{"compound": "orthorhombic rhodium silicide (RhSi)", "space_group": "No. 62", "system": "magnesium diffusing by the vacancy mechanism, Si-site species + V_Si pair, cell setting b < a < c, chemical-potential range cut off by elemental precipitation or spontaneous vacancies, stability against other compounds not imposed", "method": "r2SCAN meta-GGA", "remark": "this method missed its lab check; diffusion in real samples may be far faster", "Q with thermal equilibrium vacancies (Rh-rich limit) [eV]": 2.14, "Q with thermal equilibrium vacancies (Si-rich limit) [eV]": 3.83}
{"compound": "AlP (F-43m) with 6.25% of the P atoms replaced by Se (1.5×10²¹ cm⁻³)", "system": "neutral dopants arranged periodically, fixed undoped r2SCAN cell, without spin-orbit interaction", "method": "LAK on r2SCAN geometries", "remark": "the same calculation in HSE06 missed its lab check", "optical effective mass of the undoped host in the rigid-band approximation at the same electron concentration [m_0]": 0.484, "unscreened plasmon energy of the undoped host at matched electron density in the rigid-band approximation (RBA) [eV]": 2.08}
{"compound": "InSb:Ge (F-43m, N_Ge = 2.3×10²⁰ cm⁻³, 1.56% of In sites)", "system": "charge-neutral periodic doping, cell fixed to the undoped r2SCAN+rVV10 lattice, dopant site symmetry -43m", "method": "r2SCAN meta-GGA", "remark": "not checked against measurements", "avg. NN bond length at the Ge atom [Å]": 2.731, "shift of Ge away from its nominal lattice site [Å]": 0.00, "average nearest-neighbor distance of the replaced atom in the undoped crystal [Å]": 2.824}
{"compound": "rearranged bare β-Ga2O3(010) after HCl adsorption to a coverage of 10.2 nm⁻²", "system": "A = 1.37 nm² per surface cell", "method": "RPBE//r2SCAN+rVV10", "remark": "a rebuilt layer, which a real surface needn't reach", "ΔE_vac vs. the unmodified surface (referenced to the potential deep in the slab) [eV]": 0.36}
{"compound": "zinc-blende indium phosphide", "system": "nearest-neighbor Si(In)–Cd(In) pair, charge 0, Cs symmetry, local vibrational mode: the 4th highest of 8 found about its light atoms, mostly of atoms other than the defect's Si, in a phonon gap", "method": "r2SCAN meta-GGA", "remark": "its lab check passed, but had no case like this; further local modes may be missing", "harm. freq. [cm-1]": 274}
{"compound": "Ta(N(CH3)2)5 + SiH2Cl2 → Ta(N(CH3)2)4(SiHCl2) + HN(CH3)2 (silylation, gas phase)", "method": "ωB97X-D3(BJ)", "first reactant's reacting Ta–N bond length [Å]": 2.02, "BO_Mayer(Ta–N) of the reacting bond in reactant 1": 1.10, "Hirshfeld atomic charge on tantalum in reactant 1 [e]": 0.73, "R_H–Si (reacting bond in reactant 2) [Å]": 1.47, "second-reactant Mayer bond order for the H–Si bond that undergoes reaction": 0.94}
{"compound": "cubic Al1 Sc1", "space_group": "No. 221", "system": "free-standing 1.01 nm diameter [110] nanowire, Al10Sc10 per period, 20 atoms in total", "method": "r2SCAN meta-GGA", "remark": "magnetic here, unlike the bulk, perhaps spuriously", "mean bond-length relaxation (d_relaxed − d_ideal)/d_ideal from the ideal cut [%]": -1.1, "maximum transverse internuclear separation d_max in the wire [Å]": 8.5}
{"compound": "gaseous SeCl(SMe)", "system": "name: chloro(methanethiolato)selenium", "method": "G0W0@ωB97X-D3(BJ)//ωB97X-D3(BJ)", "electron binding energy of occupied level 7, numbered downward from the highest with degenerate levels taken together [eV]": 14.2, "electron binding energy of occupied level 8, numbered downward from the highest with degenerate levels taken together [eV]": 15.5, "electron binding energy of occupied level 9, numbered downward from the highest with degenerate levels taken together [eV]": 19.6}
{"compound": "gas-phase ligand exchange Ir(EtCp)(cod) + AlH3 → IrH(cod) + AlH2(EtCp)", "system": "cod: 1,5-cyclooctadiene", "method": "r2SCAN-D4//ωB97X-D3(BJ)", "remark": "not checked against measurements; one step's saddle wasn't found in DFT", "ΔH_TS (298 K, singlet, step 1 of 2, vs. separated reactants) [kJ mol⁻¹]": 16.1}
{"compound": "product complex for the gas-phase ligand-exchange reaction WH2Cl4 + AlH3 → WH3Cl3 + AlH2Cl", "system": "spin-zero state", "method": "ωB97M-V//ωB97X-D3(BJ)", "remark": "not checked against measurements", "H − H(separated reactants) at 298 K [kJ mol⁻¹]": -241.4}
{"compound": "cubic zirconium carbide (ZrC)", "space_group": "No. 225", "system": "F trapped at a vacancy of Zr, F at Zr vacancy, 5 Zr and 2 C neighbours, host C displaced off lattice sites, vacancy formation included, F2 gas and elemental Zr references", "method": "PBEsol on rescaled r2SCAN geometries", "remark": "not checked against measurements", "heat of solution without zero-point correction [eV]": 2.82, "heat of solution with the ZPE correction calculated in r2SCAN [eV]": 2.84}
{"compound": "Al(N(CH3)2)2Cl on Al-terminated Ni2Al3(10-11)", "method": "detailed balance with unit sticking on rev-vdW-DF2", "remark": "this method missed its lab check on binding energies", "base-10 logarithm of the desorption rate constant in s⁻¹ at 200 °C": -15.1, "base-10 logarithm of the desorption rate constant in s⁻¹ at 300 °C": -9.0, "base-10 logarithm of the desorption rate constant in s⁻¹ at 400 °C": -4.8}
{"compound": "TaN", "space_group": "P-62m", "system": "interstitial He, another low site, He next to 1 Ta and 3 N, 1.57 Å from the nearest ideal Ta site", "method": "r2SCAN+rVV10 on rescaled r2SCAN geometries", "remark": "not checked against measurements", "relative energy E_rel with respect to the site most favoured by r2SCAN (He with 4 Ta and 6 N neighbours, no zero-point correction) [eV]": 0.02}
{"compound": "V_O + 2H defect close to the orthorhombic Hf0.5Zr0.5O2(100)/amorphous Al2O3 interface", "system": "0.0 Å into the a-Al2O3 from interface 1", "method": "HISS", "remark": "one site in one model; not checked against measurements", "E_bind(2 H) referenced to free atoms, positive for binding, q = +1 for both initial and final states [eV]": 4.26, "E_bind(2 H) referenced to free atoms, positive for binding, q = 0 for both initial and final states [eV]": 5.59, "E_bind(2 H) referenced to free atoms, positive for binding, q = -1 for both initial and final states [eV]": 5.63, "E_bind(2 H) referenced to free atoms, positive for binding, q = -2 for both initial and final states [eV]": 6.19, "binding energy (positive if bound) relative to 2 free H atoms (Fermi level at the CBM of orthorhombic Hf0.5Zr0.5O2) [eV]": 6.06}
{"compound": "Pd in place of one Mo atom 2.3 Å below the stepped Mo(321) surface", "method": "rev-vdW-DF2", "vertical position of Pd above the clean surface's outermost atoms [Å]": -2.42, "displacement Δr of Pd from its nominal lattice site [Å]": 0.10, "distance from the palladium atom to its nearest molybdenum neighbor [Å]": 2.71, "q_Bader(Pd) [e]": -0.73, "maximal displacement magnitude among host atoms [Å]": 0.16}
{"compound": "monoclinic ZrO2", "space_group": "P21/c", "system": "Al on Zr's site next to a vacancy of O, charge +2, spin 1/2, on the O site with 3 Zr at a mean 2.09 Å, about C1 symmetry, nucleus: Zr with 7 O at 2.04 to 2.28 Å, 4.73 Å from the atom with the most spin", "method": "DD-PBE0 on HSE06 geometries", "remark": "the isotropic part is numerically unsure by about 3 MHz; the isotropic part lacks core polarization", "⁹¹Zr isotropic hyperfine coupling constant [MHz]": -3.54}
{"compound": "clean Co(0001)", "system": "surface Co atom (bonded to 9 Co, and to Cl and W of the adsorbate; level with the adsorbate-free surface's top heavy atom; one of 3 alike) beside the adsorbed product of the step WCl5 → WCl4* + Cl*, coverage 1.19 × 10¹⁴ cm⁻²", "method": "PBEsol ΔSCF on r2SCAN+rVV10 geometries", "remark": "its lab check passed, but had no case like this; the program warned about the relaxation's electronic state; the product may have lower forms; about the mean of a spin-split line", "Co 2p3/2 BE shift from the substrate signal [eV]": -0.12}
{"compound": "hexagonal silicon carbide (SiC)", "space_group": "No. 186", "system": "Cl on C's site at the C core of the basal 90° Shockley partial, 4H polytype, Burgers vector 1/3⟨1-100⟩, line along ⟨11-20⟩, glide plane (0001), core structure: glide set, with the single-period reconstruction, one defect per 12.3 Å of line", "method": "HSE06 on r2SCAN geometries", "remark": "the same calculation in r2SCAN missed its lab check in Si; the clean core has a lower form, which was corrected for", "defect–dislocation binding energy at E_F = E_V + 0.51 eV, positive for attraction [eV]": 1.56, "defect–dislocation binding energy at E_F = E_V + 2.61 eV, positive for attraction [eV]": 4.04}
{"compound": "trigonal ditungsten carbide (W2C)", "space_group": "No. 162", "system": "hafnium diffusing by the vacancy mechanism, W sublattice, paired with V_W, rich limits at the elemental references or the onset of spontaneous vacancy formation, other compounds not considered", "method": "optB86b-vdW on r2SCAN geometries", "remark": "the same calculation in r2SCAN missed its lab check; diffusion in real samples may be far faster", "Q with thermal equilibrium vacancies (W-rich limit) [eV]": 4.64, "Q with thermal equilibrium vacancies (C-rich limit) [eV]": 4.57}
{"compound": "the aqueous cleavage of the Si-O bond of Si(OH)3-OPO(OH)2 (a cluster model of phosphosilicate glass) by HF with H3PO4", "system": "3 further explicit waters, etchant at 1 mol/L, its parts already together, associative path", "method": "PBE0-D3(BJ)/SMD//B3LYP-D4", "remark": "this method missed its lab check; the change with temperature is unreliable", "log₁₀(k_TST/s⁻¹) per bond (80 °C, [preassociated etchant] = 1 M)": 6.4, "log₁₀(k_TST/s⁻¹) per bond (160 °C, [preassociated etchant] = 1 M)": 5.6}
{"compound": "amorphous In-Ga-Zn oxide (In:Ga:Zn = 2:1:1)", "system": "In atom (bonded to 5 O; 3.92 Å from the defect) at an O vacancy holding one H (charge +1; as H on metal; the missing O was bonded to 1 In and 2 Ga; nearest metals Ga at 1.7 Å, Ga at 2.2 Å, In at 2.3 Å, In at 3.0 Å and Zn at 3.4 Å)", "method": "HSE06 on r2SCAN geometries", "remark": "such values missed their lab check, which had only other elements; a learned potential made the glass", "¹¹⁵In C_Q [MHz]": -88}
{"compound": "As vacancy in the interfacial region of pseudomorphic In0.5Al0.5As on In0.5Ga0.5As(001)", "system": "d_int = 9.5 Å in In0.5Ga0.5As (interface #2), 1NN shell: 2 Ga, 2 In", "method": "TASK", "remark": "one site in one model; a metastable level in HSE06; not converged with the cell's size; the same calculation in HSE06 missed its lab check", "ε(0/-1) − E_VBM, In0.5Ga0.5As [eV]": 0.69}
{"compound": "amorphous In-Ga-Zn oxide (In:Ga:Zn = 5:1:6)", "system": "Zn atom (bonded to 4 O; 3.51 Å from the defect) at interstitial H (charge -1; as H on metal; nearest metals Zn at 1.7 Å, Zn at 1.9 Å, In at 2.3 Å, Zn at 2.5 Å and Zn at 3.1 Å)", "method": "LAK on r2SCAN geometries", "remark": "such values missed their lab check; a learned potential made the glass; usually not the lowest form at this charge; includes a lasting rearrangement of the glass", "⁶⁷Zn quadrupolar coupling constant C_Q [MHz]": 21.1}
{"compound": "P on Si's site with added H near the interface of nitrided SiO2 on the polar faces of 4H-SiC", "system": "d = 5.8 Å into 4H-SiC, interface 1, 4H-SiC (0001) (Si face)/nitrided SiO2", "method": "HSE06 hybrid DFT", "remark": "one site in one model; not checked against measurements", "energy required to remove the H atom to a free neutral atom at fixed defect charge +1 [eV]": -0.32, "H binding energy relative to the gas-phase atom (positive when bound, E_F midway between the VBM and CBM of 4H-SiC) [eV]": 0.13, "H removal energy referenced to the free atom at E_F = E_v + E_g of 4H-SiC (positive if bound) [eV]": 1.70}